PbBi2O4 (No. 63) | optB86b-vdW | average volume per atom 17.8 Å^3/atom
Rb2SrF4 (No. 55) | r2SCAN+rVV10 | average volume per atom 20.6 Å^3/atom